DFT results

compound, case, method, remark, result
adsorbate-free monoclinic HfO2(-111) surface, "ordered monolayer of the thiol C6H6S (R-SH → RS* + H*, R = phenyl, H* on a surface anion)", rev-vdW-DF2, "not checked against measurements; a small difference, which magnifies errors; at one density or more, protons moved, so the layer isn't quite the equation's product", grafting energy per additional molecule between grafting densities of 2.29 and 4.58 nm⁻² (negative = favourable) -0.6 eV
clean W(110) surface, "inhibitor layer of butylsilane (bound by SiH3(nBu) → SiC4H11* + ½ H2), 1.48 nm² supercell", optB88-vdW//r²SCAN+rVV10, r2SCAN+rVV10 missed its lab check on layers' densities and losses; a denser layer of further products may form, stepwise reaction energy per added molecule for a coverage increase from 4 to 4.7 molecules/nm² -1.80 eV
OH-terminated amorphous Al2O3 (7.2 OH nm⁻²), "inhibitor layer of methanesulfonic acid (bound by MeSO3H + OH* → CH3SO3* + H2O), 1.11 nm² supercell", r²SCAN+rVV10, this method missed its lab check on layers' densities and losses; one patch of a glass that a learned potential made; the slab has a lower form, stepwise reaction energy per added molecule for a coverage increase from 0 to 0.9 molecules/nm² -1.38 eV; stepwise reaction energy per added molecule for a coverage increase from 0.9 to 1.8 molecules/nm² -1.17 eV; stepwise reaction energy per added molecule for a coverage increase from 1.8 to 2.7 molecules/nm² -0.71 eV; stepwise reaction energy per added molecule for a coverage increase from 2.7 to 3.6 molecules/nm² -0.71 eV; stepwise reaction energy per added molecule for a coverage increase from 3.6 to 4.5 molecules/nm² 0.20 eV
bare Cu(111) surface, "ordered monolayer of the phosphonic acid C8H19O3P (R-PO(OH)2 → RPO3H* + ½ H2, R = octyl)", optB88-vdW on rev-vdW-DF2 geometries, "not checked against measurements; a small difference, which magnifies errors", grafting energy per additional molecule between grafting densities of 3.64 and 4.55 nm⁻² (negative = favourable) -2.5 eV; grafting energy per additional molecule between grafting densities of 4.55 and 5.21 nm⁻² (negative = favourable) -2.0 eV
bare Ru(0001), "inhibitor layer of butanal (bound by butanal → C4H7O* + ½ H2), 1.57 nm² cell", RPBE//r²SCAN+rVV10, r2SCAN+rVV10 missed its lab check on layers' densities and losses, stepwise reaction energy per added molecule for a coverage increase from 3.8 to 4.4 molecules/nm² 0.91 eV
pristine (100) face of TiN, "ordered monolayer of the carboxylic acid C3H6O2 (R-COOH → RCOO* + ½ H2, R = ethyl)", rev-vdW-DF2, "not checked against measurements; a small difference, which magnifies errors", grafting energy per additional molecule between grafting densities of 3.20 and 3.74 nm⁻² (negative = favourable) -2.5 eV; grafting energy per additional molecule between grafting densities of 3.74 and 4.48 nm⁻² (negative = favourable) -2.5 eV
H-terminated Si(111) (one H per surface Si atom), "ordered monolayer of the alkene C12H7F17 (Si-H* + R-CH=CH2 → Si-CH2CH2R*, R = 1H,1H,2H,2H-perfluorodecyl)", r²SCAN+rVV10 on rev-vdW-DF2 geometries, "not checked against measurements; a small difference, which magnifies errors", grafting energy per additional molecule between grafting densities of 2.23 and 2.61 nm⁻² (negative = favourable) -1.9 eV; grafting energy per additional molecule between grafting densities of 2.61 and 3.13 nm⁻² (negative = favourable) -2.7 eV
amorphous Ta2O5 with 4.7 OH per nm², "inhibitor layer of pyridine (bound by pyridine → pyridine*), 1.27 nm² cell", ωB97M-V//r²SCAN+rVV10, r2SCAN+rVV10 missed its lab check on layers' densities and losses; one patch of a glass that a learned potential made; the slab has a lower form, stepwise reaction energy per added molecule for a coverage increase from 0 to 0.8 molecules/nm² -1.54 eV
amorphous SiO2 with 4.1 OH per nm², "inhibitor layer of butylamine (bound by BuNH2 + OH* → C4H10N* + H2O), 1.45 nm² cell", ωB97M-V//r²SCAN+rVV10, r2SCAN+rVV10 missed its lab check on layers' densities and losses; one patch of a glass that a learned potential made; the slab has a lower form; this layer may not form, stepwise reaction energy per added molecule for a coverage increase from 0 to 0.7 molecules/nm² -0.04 eV; stepwise reaction energy per added molecule for a coverage increase from 0.7 to 1.4 molecules/nm² 0.12 eV; stepwise reaction energy per added molecule for a coverage increase from 1.4 to 2.1 molecules/nm² 0.15 eV; stepwise reaction energy per added molecule for a coverage increase from 2.1 to 2.8 molecules/nm² 0.09 eV
clean Mo(110) surface, "inhibitor layer of benzotriazole (bound by benzotriazole → C6H5N3*), 1.54 nm² supercell", RPBE//r²SCAN+rVV10, r2SCAN+rVV10 missed its lab check on layers' densities and losses; sensitive to the site, stepwise reaction energy per added molecule for a coverage increase from 0 to 0.7 molecules/nm² -3.33 eV; stepwise reaction energy per added molecule for a coverage increase from 0.7 to 1.3 molecules/nm² -2.99 eV; stepwise reaction energy per added molecule for a coverage increase from 1.3 to 2 molecules/nm² -2.72 eV; stepwise reaction energy per added molecule for a coverage increase from 2 to 2.6 molecules/nm² -0.28 eV
clean anatase TiO2(101) surface, "ordered monolayer of the carboxylic acid C9H18O2 (R-COOH → RCOO* + H*, R = octyl, H* on a surface anion)", optB88-vdW on rev-vdW-DF2 geometries, "not checked against measurements; a small difference, which magnifies errors; at one density or more, protons moved, so the layer isn't quite the equation's product", grafting energy per additional molecule between grafting densities of 2.58 and 3.45 nm⁻² (negative = favourable) -2.2 eV; grafting energy per additional molecule between grafting densities of 3.45 and 5.17 nm⁻² (negative = favourable) -2.1 eV
"β-Si3N4(0001) (6.0 OH/nm², 6.0 NH/nm²)", "ordered monolayer of the silanetriol C11H26O3Si (O-H* + R-Si(OH)3 → O-Si(OH)2R* + H2O, R = undecyl)", rev-vdW-DF2, "not checked against measurements; the silanes aren't cross-linked; a small difference, which magnifies errors", grafting energy per additional molecule between grafting densities of 2.00 and 4.00 nm⁻² (negative = favourable) -0.8 eV
clean Pt(111) surface, "inhibitor layer of ethanol (bound by EtOH → C2H5O* + ½ H2), 1.67 nm² supercell", optB88-vdW//r²SCAN+rVV10, r2SCAN+rVV10 missed its lab check on layers' densities and losses, stepwise reaction energy per added molecule for a coverage increase from 0 to 0.6 molecules/nm² -0.56 eV; stepwise reaction energy per added molecule for a coverage increase from 0.6 to 1.2 molecules/nm² -0.68 eV; stepwise reaction energy per added molecule for a coverage increase from 1.2 to 1.8 molecules/nm² -0.77 eV; stepwise reaction energy per added molecule for a coverage increase from 1.8 to 2.4 molecules/nm² -0.39 eV; stepwise reaction energy per added molecule for a coverage increase from 2.4 to 3 molecules/nm² -0.56 eV; stepwise reaction energy per added molecule for a coverage increase from 3 to 3.6 molecules/nm² -0.62 eV
bare rutile SnO2(110), "ordered monolayer of the thiol C12H26S (R-SH → RS* + H*, R = dodecyl, H* on a surface anion)", rev-vdW-DF2, "not checked against measurements; sensitive to the slab's thickness; a small difference, which magnifies errors", grafting energy per additional molecule between grafting densities of 2.33 and 3.11 nm⁻² (negative = favourable) -2.2 eV
bare Ag(111) surface, "ordered monolayer of the carboxylic acid C9H18O2 (R-COOH → RCOO* + ½ H2, R = octyl)", optB88-vdW on rev-vdW-DF2 geometries, "not checked against measurements; a small difference, which magnifies errors", grafting energy per additional molecule between grafting densities of 3.97 and 4.63 nm⁻² (negative = favourable) -1.1 eV; grafting energy per additional molecule between grafting densities of 4.63 and 5.56 nm⁻² (negative = favourable) -1.7 eV
pristine (111) face of Cu2O, "ordered monolayer of the carboxylic acid C3H6O2 (R-COOH → RCOO* + H*, R = ethyl, H* on a surface anion)", BEEF-vdW on rev-vdW-DF2 geometries, "not checked against measurements; a non-stoichiometric surface may be more stable; a small difference, which magnifies errors; at one density or more, not every molecule is bonded to the surface; at one density or more, protons moved, so the layer isn't quite the equation's product; at one density or more, includes a rearrangement of the surface", grafting energy per additional molecule between grafting densities of 3.23 and 4.84 nm⁻² (negative = favourable) -0.7 eV
"hydroxylated ZrO2(-111) in the monoclinic phase, with 4.5 bridging OH/nm²", "inhibitor layer of pyridine (bound by pyridine → pyridine*), 1.33 nm² supercell", r²SCAN+rVV10, this method missed its lab check on layers' densities and losses; this layer may not form, stepwise reaction energy per added molecule for a coverage increase from 0 to 0.8 molecules/nm² -1.19 eV; stepwise reaction energy per added molecule for a coverage increase from 0.8 to 1.5 molecules/nm² -1.25 eV; stepwise reaction energy per added molecule for a coverage increase from 1.5 to 2.3 molecules/nm² -1.22 eV; stepwise reaction energy per added molecule for a coverage increase from 2.3 to 3 molecules/nm² -1.21 eV; stepwise reaction energy per added molecule for a coverage increase from 3 to 3.8 molecules/nm² -1.08 eV; stepwise reaction energy per added molecule for a coverage increase from 3.8 to 4.5 molecules/nm² -0.65 eV
bare TiSi2(001) in the C54 phase, "inhibitor layer of butanethiol (bound by BuSH → C4H9S* + H*), 1.57 nm² supercell", RPBE//r²SCAN+rVV10, r2SCAN+rVV10 missed its lab check on layers' densities and losses; the slab has a lower form, stepwise reaction energy per added molecule for a coverage increase from 0 to 0.6 molecules/nm² -0.91 eV; stepwise reaction energy per added molecule for a coverage increase from 0.6 to 1.3 molecules/nm² -0.78 eV; stepwise reaction energy per added molecule for a coverage increase from 1.3 to 1.9 molecules/nm² -0.70 eV; stepwise reaction energy per added molecule for a coverage increase from 1.9 to 2.6 molecules/nm² -0.51 eV; stepwise reaction energy per added molecule for a coverage increase from 2.6 to 3.2 molecules/nm² -0.69 eV; stepwise reaction energy per added molecule for a coverage increase from 3.2 to 3.8 molecules/nm² -0.18 eV
"model native oxide of Mo: a-MoO3, 4.1 OH nm⁻²", "inhibitor layer of acetic acid (bound by AcOH + OH* → C2H3O2* + H2O), 1.46 nm² supercell", HSE06-D3(BJ)//r²SCAN+rVV10, r2SCAN+rVV10 missed its lab check on layers' densities and losses; one patch of a glass that a learned potential made, stepwise reaction energy per added molecule for a coverage increase from 0 to 0.7 molecules/nm² -0.12 eV; stepwise reaction energy per added molecule for a coverage increase from 0.7 to 1.4 molecules/nm² 0.13 eV; stepwise reaction energy per added molecule for a coverage increase from 1.4 to 2 molecules/nm² 0.51 eV; stepwise reaction energy per added molecule for a coverage increase from 2 to 2.7 molecules/nm² 0.82 eV; stepwise reaction energy per added molecule for a coverage increase from 2.7 to 3.4 molecules/nm² -0.27 eV